DFT results

| compound | case | functional | remark | result |
|---|---|---|---|---|
| O-site F in amorphous Ga-Zn mixed oxide ([Ga]:[Zn] = 1:1) | O site originally coordinated by Ga (1.80 Å) and two Zn (1.85, 1.96 Å), E<sub>F</sub> at the CBM, referenced to ½F<sub>2</sub> and ½O<sub>2</sub> | HSE06 hybrid DFT | a learned potential made the glass; not checked against measurements; one site in one model; the ion has left its site, so it's more like an interstitial near a neutral vacancy | formation energy in charge state -1 0.06 eV |
| reactant complex of the gas-phase ligand exchange Pt(MeCp)(CH3)3 + AlH(CH3)2 → PtH(MeCp)(CH3)2 + Al(CH3)3 | singlet spin state | ωB97X-D3(BJ) | - | ΔS(298 K, 1 bar) relative to separated reactants -192.1 J/(mol K); r_Pt–Al (extra reactant–reactant bond) 2.94 Å; Pt-Al MBO (additional reactant–reactant bond) 0.15; r_C–Al (extra reactant–reactant bond) 2.15 Å; C-Al MBO (additional reactant–reactant bond) 0.52; sum of Hirshfeld atomic charges Σq over the fragment from reactant 1 0.15 e |
| an extra Cl atom in amorphous Ti35Si22N43 | in one cell, at the highest saddle of the easiest endless path, with nearby atoms Si 2.52, Ti 2.54, N 2.60, Si 2.61, Ti 2.61, Ti 2.62, N 2.64, N 2.81, N 2.87, Ti 3.02 Å away, without zero-point energy | RPBE on rescaled r²SCAN geometries | not checked against measurements; the glass itself settled at a site, which makes this unsure; a most stable site has a host atom moved to another place, and a lower one may have been missed; the chain of hops may not join up in DFT; for H in metallic glasses such barriers are mostly above the measured ones; a learned potential made the glass | activation barrier for diffusion 2.64 eV |
| In-Ga-Zn oxide (amorphous, 3:1:2 metal atomic ratio) | In atom (bonded to 5 O; to 6 O without the defect; 2.47 Å from the defect) at an O vacancy holding one H (charge -1; as H on metal; the missing O was bonded to 3 In and 1 Zn; nearest metals Zn at 1.7 Å, In at 2.1 Å, In at 2.4 Å, In at 2.5 Å and In at 3.5 Å) | r2SCAN meta-GGA | not checked against measurements; a learned potential made the glass; it may ionize in a larger cell; metals trap two of the electrons, and in HSE06 such forms are almost never as stable as charge +1; without the cell's charged background, about 0.2 eV higher per unit of positive charge; with the core hole its sign may differ | In 1s XPS binding energy shift (initial-state approximation) referenced to the mean of all In sites in the defect-free film 0.10 eV; ΔE<sub>B</sub>(In 1s, initial state) with respect to the same site in the defect-free cell 0.36 eV |